First-principles data

DFT (r2SCAN) gives a CaSr/HfO2 stack (remark: a learned potential made the glass) a vacuum WF of the gate electrode with the dielectric removed of 2.67 eV.
DFT (r2SCAN) predicts that a HfRu/HfO2 stack (remark: a learned potential made the glass) has a vacuum WF of the gate electrode with the dielectric removed of 3.65 eV and a work per unit area to separate the interface without relaxation of 3.40 J m⁻².
DFT (r2SCAN) gives a ReTi/ZrO2 stack (remark: a learned potential made the glass) a vacuum WF of the gate electrode with the dielectric removed of 3.70 eV and a work per unit area to separate the interface without relaxation of 3.92 J m⁻².
DFT (r2SCAN) gives an In3Ru/ZrO2 stack (remark: a learned potential made the glass) a vacuum WF of the gate electrode with the dielectric removed of 4.05 eV and a work per unit area to separate the interface without relaxation of 0.435 J m⁻².
DFT (r2SCAN) gives an Ag3Pt/HfO2 stack (remark: a learned potential made the glass) a vacuum WF of the gate electrode with the dielectric removed of 4.32 eV and a work per unit area to separate the interface without relaxation of 0.779 J m⁻².
DFT (r2SCAN) gives a Mo3Pt/ZrO2 stack (remark: a learned potential made the glass) a vacuum WF of the gate electrode with the dielectric removed of 4.17 eV and a work per unit area to separate the interface without relaxation of 2.71 J m⁻².
DFT (r2SCAN) gives Ba3Ca on amorphous ZrO2 (remark: a learned potential made the glass) a vacuum WF of the gate electrode with the dielectric removed of 2.50 eV.
DFT (r2SCAN) predicts that a TaZr/Al2O3 stack (remark: a learned potential made the glass) has a vacuum WF of the gate electrode with the dielectric removed of 3.39 eV and a work per unit area to separate the interface without relaxation of 3.44 J m⁻².
DFT (r2SCAN) gives a CaPt/ZrO2 stack (remark: a learned potential made the glass) a vacuum WF of the gate electrode with the dielectric removed of 2.66 eV and a work per unit area to separate the interface without relaxation of 2.25 J m⁻².
DFT (r2SCAN) predicts that Fe3Hf on amorphous HfO2 (remark: a learned potential made the glass) has a vacuum WF of the gate electrode with the dielectric removed of 3.65 eV and a work per unit area to separate the interface without relaxation of 3.40 J m⁻².
DFT (r2SCAN) gives a Ni3Mo/ZrO2 stack (remark: a learned potential made the glass) a vacuum WF of the gate electrode with the dielectric removed of 4.46 eV and a work per unit area to separate the interface without relaxation of 2.07 J m⁻².
DFT (r2SCAN) gives a MgSc/Al2O3 stack (remark: a learned potential made the glass) a vacuum WF of the gate electrode with the dielectric removed of 3.22 eV and a work per unit area to separate the interface without relaxation of 2.50 J m⁻².
DFT (r2SCAN) predicts that a Hf/HfO2 stack (remark: a learned potential made the glass) has a vacuum WF of the gate electrode with the dielectric removed of 3.56 eV and a work per unit area to separate the interface without relaxation of 3.94 J m⁻².
DFT (r2SCAN) predicts that a CoMg/ZrO2 stack (remark: a learned potential made the glass) has a vacuum WF of the gate electrode with the dielectric removed of 3.46 eV and a work per unit area to separate the interface without relaxation of 2.03 J m⁻².
DFT (r2SCAN) gives a Hf3Al/HfO2 stack (remark: a learned potential made the glass) a vacuum WF of the gate electrode with the dielectric removed of 3.58 eV and a work per unit area to separate the interface without relaxation of 3.46 J m⁻².
DFT (r2SCAN) predicts that a Pb/HfO2 stack (remark: a learned potential made the glass) has a vacuum WF of the gate electrode with the dielectric removed of 3.85 eV and a work per unit area to separate the interface without relaxation of 0.238 J m⁻².
DFT (r2SCAN) predicts that a Ca3V/Al2O3 stack (remark: a learned potential made the glass) has a vacuum WF of the gate electrode with the dielectric removed of 2.79 eV.
DFT (r2SCAN) predicts that a TaTl/HfO2 stack (remark: a learned potential made the glass) has a vacuum WF of the gate electrode with the dielectric removed of 3.81 eV and a work per unit area to separate the interface without relaxation of 0.622 J m⁻².
DFT (r2SCAN) predicts that an Os/Al2O3 stack (remark: a learned potential made the glass) has a vacuum WF of the gate electrode with the dielectric removed of 4.92 eV and a work per unit area to separate the interface without relaxation of 1.65 J m⁻².
DFT (r2SCAN) predicts that a Lu3Pt/HfSiO4 stack (remark: a learned potential made the glass) has a vacuum WF of the gate electrode with the dielectric removed of 2.98 eV and a work per unit area to separate the interface without relaxation of 2.80 J m⁻².
DFT (r2SCAN) gives a Sb3Co/HfSiO4 stack (remark: a learned potential made the glass) a vacuum WF of the gate electrode with the dielectric removed of 4.39 eV and a work per unit area to separate the interface without relaxation of 0.143 J m⁻².
DFT (r2SCAN) predicts that a Ba3Ir/Al2O3 stack (remark: a learned potential made the glass) has a vacuum WF of the gate electrode with the dielectric removed of 2.29 eV.
DFT (r2SCAN) gives a Re3Hf/Al2O3 stack (remark: a learned potential made the glass) a vacuum WF of the gate electrode with the dielectric removed of 3.64 eV and a work per unit area to separate the interface without relaxation of 3.04 J m⁻².
DFT (r2SCAN) gives a La3Si/ZrO2 stack (remark: a learned potential made the glass) a vacuum WF of the gate electrode with the dielectric removed of 2.72 eV.
DFT (r2SCAN) gives a PbTi/HfO2 stack (remark: a learned potential made the glass) a vacuum WF of the gate electrode with the dielectric removed of 3.72 eV and a work per unit area to separate the interface without relaxation of 1.32 J m⁻².
DFT (r2SCAN) predicts that Al3Ga on amorphous HfSiO4 (remark: a learned potential made the glass) has a vacuum WF of the gate electrode with the dielectric removed of 4.18 eV and a work per unit area to separate the interface without relaxation of 1.16 J m⁻².
DFT (r2SCAN) gives a LuTa/HfO2 stack (remark: a learned potential made the glass) a vacuum WF of the gate electrode with the dielectric removed of 3.03 eV and a work per unit area to separate the interface without relaxation of 3.73 J m⁻².
DFT (r2SCAN) gives a HfMn/ZrO2 stack (remark: a learned potential made the glass) a vacuum WF of the gate electrode with the dielectric removed of 3.61 eV and a work per unit area to separate the interface without relaxation of 3.88 J m⁻².
DFT (r2SCAN) gives a TiV/Al2O3 stack (remark: a learned potential made the glass) a vacuum WF of the gate electrode with the dielectric removed of 3.63 eV and a work per unit area to separate the interface without relaxation of 3.68 J m⁻².
DFT (r2SCAN) gives an AuIr/HfO2 stack (remark: a learned potential made the glass) a vacuum WF of the gate electrode with the dielectric removed of 4.98 eV and a work per unit area to separate the interface without relaxation of 0.622 J m⁻².
DFT (r2SCAN) predicts that a PtRe/HfSiO4 stack (remark: a learned potential made the glass) has a vacuum WF of the gate electrode with the dielectric removed of 4.92 eV and a work per unit area to separate the interface without relaxation of 0.851 J m⁻².
DFT (r2SCAN) predicts that a Ti3W/ZrO2 stack (remark: a learned potential made the glass) has a vacuum WF of the gate electrode with the dielectric removed of 3.56 eV and a work per unit area to separate the interface without relaxation of 4.24 J m⁻².